Calculated properties

formula; symmetry; case; method; remark; result; expt.
Cs2AgBiCl6 double perovskite; -; substitutional Ti on the Bi site, substituted fraction x = 1/4; DFT (r2SCAN); -; "net spin magnetisation per cell 1 μB; maximum site-projected spin moment 0.933 μB"; -
zinc-blende GaSb; F-43m; (110) surface, 13.2 Å film; HSE03; -; ionization potential 4.76 eV; ionisation energy 4.79 eV (single crystal, (110) face, 1x1 surface)
C6 Si5 Sn1; P3m1; neutral vacant C site (site 2 of 6), 48-site supercell, all Δμ = 0 relative to the elemental phases; PET-OMat-S (machine-learned potential); -; formation enthalpy 3.28 eV; -
PtGe2; Pnnm; (010) surface, 15.5 Å film; DFT-LDA; doubtful: it includes the strain energy of another functional's geometry; surface energy per unit area 1.37 J/m^2; -
WSSe; P-6m2; neutral W vacancy (next to 6 Se), 24-atom cell; DFT (r2SCAN); doubtful: the moment doesn't fit the electron count, so bands are partly filled on this k-mesh; "net spin magnetisation per cell 0.752 μB; maximum site-projected spin moment 0.068 μB"; -
S7 Se1 Sn4; Cm; 2D form, thickness of 2 layers; PBE+D3; doubtful; conduction-band effective mass 0.39 m₀; -
Al1 Co1 Cu1 (100) surface; I4mm; film 7.2 angstroms in thickness; DFT (PBE); -; "average nearest-neighbor distance ⟨dNN⟩ 2.444 Å; z_max − z_min of the slab's atomic positions 5.926 Å; shortest interatomic distance 2.426 Å"; -
Cd2HgS2Se; Cm; (010) surface, 6.2 Å film; DFT-LDA; -; electron affinity (EA) 4.55 eV; -
H1 Na2; P-3m1; neutral vacant Na site, 27 atoms/cell; optB88-vdW; -; DOS within ~0.4 eV of EF 0.168 states/eV per atom; -
C2 Y1; Immm; substitutional Ca on the Y site, 1-in-8 doping, with +1% equibiaxial strain parallel to (100); DFT (PBE); -; substitutional energy 0.73 eV; -
Br2 Pb1; P63mc; 2D form, thickness of 4 layers; DFT (PBEsol); doubtful; ionization potential 6.58 eV; -
Cd1 O2 Zn1; P3m1; neutral vacant Zn site (site 2 of 2), 32 atoms/cell; PBEsol+D3; -; "net spin magnetisation per cell 1.924 μB; maximum site-projected spin moment 0.367 μB"; -
Bi3 Sr4; I-43d; neutral vacant Sr site, 28 atoms/cell; DFT (PBE); doubtful: the average over energy may be far from the value at the Fermi level itself, and can even change the other way; DOS within ~0.4 eV of EF 0.702 states/eV per atom; -
Hf2 O8 Si1 Sn1; I-4m2; -; DFT (PBE); -; "computed widest DOS gap near the Fermi level EF 3.380 eV; computed ε(lowest unoccupied) − ε(highest occupied) 3.380 eV"; -
SrCaTe2; P4/mmm; (110) surface, 12.9 Å film; DFT (PBEsol); -; computed direct band gap 1.647 eV; -
Pb1 S2 Ta1; P63/mmc; substitutional Ga on the Pb site, doped with 12.5% gallium; DFT (r2SCAN); -; "unit-cell edge length a 3.352 Å; lattice constant c 17.83 Å; average nearest-neighbor distance at the 2-coordinate dopant site 2.878 Å; ΔV_atom/V_atom -1.273 %"; -